Computed values

When an O atom (bonded to 2 In and 2 Zn; 3.80 Å from the defect) at interstitial H (charge -1; as a hydroxyl; nearest metals In at 2.6 Å, In at 2.6 Å, In at 2.6 Å, Ga at 2.7 Å and Zn at 2.9 Å) in amorphous In-Ga-Zn oxide (In:Ga:Zn = 5:1:6) is calculated with HSE06 on r2SCAN geometries (remark: such values missed their lab check; a learned potential made the glass; it may ionize in a larger cell; metals trap two of the electrons, and in HSE06 such forms are almost never as stable as charge +1; includes a lasting rearrangement of the glass), the ¹⁷O quadrupolar coupling constant C_Q is 5.88 MHz.